orthorhombic NiSi in Pmmn, r2SCAN structure, axes a < b < c / HSE06 hybrid DFT / ballistic conductance per area (across the (111) plane): 0.542 ×10¹⁵ S/m²
orthorhombic SrZn₅ in Pnma, r2SCAN structure, axes b < c < a / r²SCAN+SOC / ballistic conductance per area (across the (001) plane): 0.368 ×10¹⁵ S/m² / ballistic conductance per area (across the (100) plane): 0.360 ×10¹⁵ S/m² / ballistic conductance per area (across the (010) plane): 0.383 ×10¹⁵ S/m² / ballistic conductance per area (across the (110) plane): 0.376 ×10¹⁵ S/m² / ballistic conductance per area (across the (101) plane): 0.376 ×10¹⁵ S/m² / ballistic conductance per area (across the (011) plane): 0.383 ×10¹⁵ S/m²